clean Ru(0001) surface versus an a-SiO2 surface with 4.1 OH groups per nm², initial uptake of (1-ethyl-1,4-cyclohexadiene)(ethylbenzene)ruthenium after the inhibitor butanal (100 Pa; a full layer wherever it stays), at 10 Pa precursor
functional: transition-state theory on rev-vdW-DF2//r2SCAN+rVV10 (no better than guessing on published processes)
remark: this method missed its lab check on sticking probabilities; first steps on ideal surfaces, not a film's selectivity; one patch of a glass that a learned potential made; the limits are for a further step that takes 1 s or no time; the reference surface relaxed to a lower form; the slab has a lower form; this approach missed its lab check on selectivity; uptake on Ru(0001) is rough; uptake on SiO2 is rough
lower limit of log10 of the uptake rate on Ru(0001) over that on SiO2 (150 °C): -22.4
lower limit of log10 of the uptake rate on Ru(0001) over that on SiO2 (250 °C): -17.9
lower limit of log10 of the uptake rate on Ru(0001) over that on SiO2 (350 °C): -14.7
upper limit of log10 of the uptake rate on Ru(0001) over that on SiO2 (150 °C): -16.3
upper limit of log10 of the uptake rate on Ru(0001) over that on SiO2 (250 °C): -10.1
upper limit of log10 of the uptake rate on Ru(0001) over that on SiO2 (350 °C): -7.5

reaction acac* → CH3C(O)CHC(CH2)O* + H* on Al-terminated θ-CuAl2(001), acac: acetylacetonate
functional: r2SCAN+rVV10//rev-vdW-DF2
remark: not checked against measurements; the surface itself rearranges
reaction energy (each species adsorbed separately): 0.03 eV

Σ41 (540)[001] symmetric tilt grain boundary in fcc Cu
functional: r²SCAN
remark: this method missed its lab check; a lower structure may exist; may depend on the cell's size
grain boundary energy: 0.585 J/m²
excess volume per area: 0.14 Å

clean TiN(100) surface after uptake of 16.8 Br atoms/nm², reaction Br(g) → Br(surface), 0.71 nm² slab cell
functional: r2SCAN+rVV10
remark: not checked against measurements; a rebuilt layer, which a real surface needn't reach; the slab may be too thin
mean reaction energy (from zero up to this coverage): -2.38 eV

gaseous Hf(SiI(OSiH3)2)I3
functional: ωB97X-D3(BJ)
dipole moment: 3.28 D

bare Co(0001), surface Co atom (bonded to 2 H and 9 Co; 0.1 Å above the adsorbate-free surface's top heavy atom) beside reacted Si2H6 (split into H4Si2 (on Co) and 2 × H (on Co)), coverage 1.19 per nm²
functional: r2SCAN ΔSCF on r2SCAN+rVV10 geometries
remark: its lab check passed, but had no case like this; other products may be lower; about the mean of a spin-split line
core-level Co 2p3/2 binding-energy shift (relative to the substrate's own line): 0.01 eV
initial-state part of the Co 2p3/2 shift (relative to the substrate's own line): 0.04 eV
final-state (screening) part of the Co 2p3/2 shift (relative to the substrate's own line): -0.03 eV

w-ZnS with a 180° domain wall on (21-30), IDB*, kink density 1 per 2.5 cells, wall displacement via kink migration
functional: GGA-PBEsol
remark: not checked against measurements
wall energy: 178.4 mJ/m²
barrier for the whole wall to move one step: 91.0 mJ/m²
change in polarization across the wall: 129.0 μC/cm²

β-gallia, substitutional Ti impurity at the Ga site (Ti_Ga), lowest formation energy configuration for each q
functional: r²SCAN
remark: the supercell may bias an open shell's anisotropy; not checked against measurements
lowest principal value of the elastic dipole (positive if it expands the crystal) (charge 0): 3.3 eV
middle principal value of the elastic dipole (positive if it expands the crystal) (charge 0): 3.5 eV
highest principal value of the elastic dipole (positive if it expands the crystal) (charge 0): 5.7 eV

gaseous NbFCl4⁻, doublet, anion of: tetrachlorofluoroniobium
functional: ωB97X-D3(BJ)
zero-point energy: 0.188 eV
lowest harmonic wavenumber: 62 cm-1
highest harmonic wavenumber: 674 cm-1

diamond cubic elemental silicon, interstitial O (O_i), at the energy minimum of the migration path
functional: DD-r2SCAN
remark: the same calculation in r2SCAN missed its lab check
relaxation volume (charge 0): 12.4 Å³

molybdenum cluster (n = 6) on a bare monoclinic-phase HfO2(-111) substrate, adsorbed without reacting with the surface
functional: rev-vdW-DF2
remark: the same calculation in r2SCAN+rVV10 missed its lab check
energy of the heaped or upright form less the flat-lying form: -1.40 eV

Lu-doped wurtzite GaN with Lu on 16.7% of cation sites, (0001) film, +2% biaxial strain, one Ga40Lu8N48 SQS, single-domain
functional: r2SCAN+rVV10
clamped-ion piezoelectric constant e33: -0.75 C/m²
internal-strain part of the piezoelectric constant e33: 2.46 C/m²
clamped-ion elastic constant C33: 378 GPa

anatase TiO2 with 1 Y for Ti and 1 P for Ti in 8 formula units, lowest arrangement found, stress-free, space group Cm, the ideal anatase cell's axes a ≤ b
functional: GGA-PBEsol
remark: not checked against measurements; the anatase cell is partly reconstructed; includes local shifts around the defects
mean polar displacement of Ti along a: 0.000 Å
mean polar displacement of Ti along b: 0.240 Å
mean polar displacement of Ti along c: 0.103 Å
ionic polarization from formal charges: 6.2 μC/cm²

gaseous TiO(OH), name: hydroxooxotitanium
functional: binary-encounter-Bethe (BEB) theory on Hartree-Fock orbitals with an ωB97M-V threshold
remark: not checked against measurements; its ionization threshold is unsure; Hartree-Fock's electronic state may differ from DFT's
peak total electron-impact ionization cross section: 7.25 Å²
electron energy at the peak of the ionization cross section: 89 eV

bare AlN (10-10) substrate, O atom (in CH3O; bonded to C, and to Al of the surface) of reacted MeOH (split into CH3O (on Al) and H (on N)), surface coverage 1.08 nm⁻²
functional: r2SCAN ΔSCF on r2SCAN+rVV10 geometries
remark: not checked against measurements; other products may be lower
core-level O 1s binding-energy shift (relative to O bonded to H and C in gaseous MeOH): -3.66 eV
initial-state part of the O 1s shift (relative to O bonded to H and C in gaseous MeOH): -1.37 eV
final-state (screening) part of the O 1s shift (relative to O bonded to H and C in gaseous MeOH): -2.29 eV

single Co adatom on the Ru_0.75Al_0.25 top layer of Ru(0001)
functional: transition-state theory on RPBE with PBEsol's prefactor
remark: not checked against measurements; the added element's arrangement is assumed
rate per path of hopping in the easiest direction (25 °C): 11000 s⁻¹
rate per path of hopping in the easiest direction (100 °C): 560000 s⁻¹
rate per path of hopping in the easiest direction (250 °C): 4.9e+07 s⁻¹
rate per path of hopping in the easiest direction (400 °C): 5.9e+08 s⁻¹

RuO(OH)* → RuO* + OH* on Al-terminated RuAl(100)
functional: rev-vdW-DF2
remark: this method puts whole depositions too far uphill
reaction energy (each species adsorbed separately): 0.05 eV

an isolated pair of neutral Cd and Te atoms, lowest electronic state found, relative to the separate atoms
functional: scalar-relativistic PBE0
remark: not checked against measurements
interaction energy (0.35 Å apart): 9251.3 eV
interaction energy (0.4 Å apart): 6434.0 eV
interaction energy (0.45 Å apart): 4674.7 eV
interaction energy (0.5 Å apart): 3477.4 eV
interaction energy (0.6 Å apart): 1975.5 eV
interaction energy (0.7 Å apart): 1147.7 eV

amorphous Ga-Zn oxide (Ga:Zn = 1:1), O atom (bonded to 2 Ga and 1 Zn; 3.62 Å from the defect) at an O vacancy holding one H (charge -1; as H on metal; the missing O was bonded to 2 Ga and 2 Zn; nearest metals Zn at 1.9 Å, Ga at 2.1 Å, Ga at 2.1 Å, Zn at 2.2 Å and Zn at 3.2 Å)
functional: r²SCAN
remark: such values missed their lab check; a learned potential made the glass; metals trap two of the electrons, and in HSE06 such forms are almost never as stable as charge +1
quadrupole coupling C_Q of ¹⁷O: -4.97 MHz
field-gradient asymmetry η: 0.68

am-InGaZnO4, Zn atom (bonded to 4 O at 1.96 to 2.08 Å), melt-quench model no. 5, without defects
functional: LAK on r2SCAN geometries
remark: such values missed their lab check; a learned potential made the glass
quadrupole coupling C_Q of ⁶⁷Zn: -18.8 MHz

gas-phase dissociative electron attachment e⁻ + HfCpBr2 → HfCpBr⁻ + Br
functional: B2GP-PLYP-D3(BJ)//ωB97X-D3(BJ)
remark: not checked against measurements
thermochemical threshold energy at 0 K: 3.92 eV

oxygen interstitial defect in a-In-Ga-O, In/Ga = 1/1, at a site where it rests at charge 0 as a peroxide ion, with O bonded to In at 2.19 Å, In at 2.24 Å, Ga at 2.33 Å, and O bonded to Ga at 1.87 Å, In at 2.36 Å
functional: DD-PBE0
remark: a learned potential made the glass; not checked against measurements, and a related check on crystals missed; a single hole may be bound too weakly; one site in one model
transition level below conduction band (0/-1): 1.14 eV
transition level below conduction band (-1/-2): 1.29 eV
transition level above valence band (0/-1): 2.31 eV
transition level above valence band (-1/-2): 2.16 eV

Σ11 (77-1)/(-5-57)[1-10] asymmetric tilt grain boundary in rock-salt MgO
functional: GGA-PBEsol
remark: not checked against measurements
work of separation: 2.41 J/m²

adsorbate-free W(110), C atom (in C10H10Hf; bonded to H, 2 C and Hf; one of 7 alike) of reacted HfCp2Me2 (split into C10H10Hf (on W) and 2 × CH3 (on W)), surface coverage 0.88 nm⁻²
functional: r2SCAN+rVV10
remark: other products may be lower
bond length C-H: 1.08 Å
shortest bond length C-C: 1.41 Å
longest bond length C-C: 1.42 Å
bond length C-Hf: 2.49 Å
height above the adsorbate-free surface's top heavy atom: 3.6 Å

freestanding (111)-oriented monoclinic ZrO2 (P21/c) thin film with a thickness of 5 cation layers, with 1 adsorbed HCl per face in a 49 Å² surface unit cell
functional: r2SCAN+rVV10
remark: the same calculation in HSE06 missed its lab check; sensitive to the arrangement of H; the k-mesh can miss a band edge
ionisation energy (from the bulk band edge, mean of both faces): 8.07 eV

single Ru adatom on the Ta_0.75Ni_0.25 top layer of Ta(110)
functional: transition-state theory on RPBE with PBEsol's prefactor
remark: not checked against measurements; the added element's arrangement is assumed
rate per path of hopping in the easiest direction (25 °C): 0.00030 s⁻¹
rate per path of hopping in the easiest direction (100 °C): 0.49 s⁻¹
rate per path of hopping in the easiest direction (250 °C): 2300 s⁻¹
rate per path of hopping in the easiest direction (400 °C): 250000 s⁻¹

gaseous Hf(NH3)⁺, doublet, cation of: amminehafnium
functional: PBE0-D3(BJ)//ωB97X-D3(BJ)
electronic energy of the quartet relative to the doublet: 0.27 eV

gaseous MoHCl3(NCMe)2, NCMe: acetonitrile
functional: ωB97M-V//PBE0-D3(BJ)
energy of the broken-symmetry singlet relative to the triplet: 32.9 kJ/mol

the reaction SiF3N(CH3)2* → N(CH3)2* + SiF3* on Si-terminated Mo3Si(110)
functional: harmonic transition-state theory on r2SCAN+rVV10//rev-vdW-DF2
remark: the same calculation in rev-vdW-DF2 missed its lab check on barriers; DFT didn't follow the whole path
log10 of the forward rate constant in s⁻¹ (200 °C): 7.9
log10 of the forward rate constant in s⁻¹ (300 °C): 8.5
log10 of the forward rate constant in s⁻¹ (400 °C): 8.9
log10 of the backward rate constant in s⁻¹ (300 °C, per site at unit coverages): 6.2
log10 of the reaction probability per collision from the gas (300 °C): -3.2

solid C8H12O8Si (SMILES CC(=O)O[Si](OC(C)=O)(OC(C)=O)OC(C)=O), molecular crystal in the P-421c structure, primitive cell of 2 formula units
functional: PBE0-D4//rev-vdW-DF2
remark: the same calculation in rev-vdW-DF2 missed its lab check on differences between like compounds; melting and decomposition are ignored
log10 of the vapor pressure in Pa (25 °C): -1.5
log10 of the vapor pressure in Pa (75 °C): 1.4
log10 of the vapor pressure in Pa (125 °C): 3.5
log10 of the vapor pressure in Pa (175 °C): 5.2
sublimation temperature at a vapor pressure of 1 Torr: 364 K

amorphous SiO2 (densified), reaction Si-O + HF → Si-F + H-O of one molecule with one Si-O bond, a single typical 1.63 Å bond between the attacked Si (bound to 4 O) and the leaving O (bound to 2 Si, bond angle 148°)
functional: rev-vdW-DF2 on r2SCAN+rVV10 geometries
remark: the same calculation in r2SCAN+rVV10 missed its lab check on reaction energies; the glass is a bond-switching model
reaction energy (from the free gas and the empty glass, negative if favourable): 0.43 eV

m-phase HfO2 (P21/c) containing lanthanum at 12.5% and molybdenum at 6.25% of all cations, fully relaxed, single Hf26La4Mo2O64 SQS
functional: r2SCAN+rVV10
remark: the monoclinic phase is strongly distorted
monoclinic angle: 96.4 degrees
volume per cation site: 36.19 Å³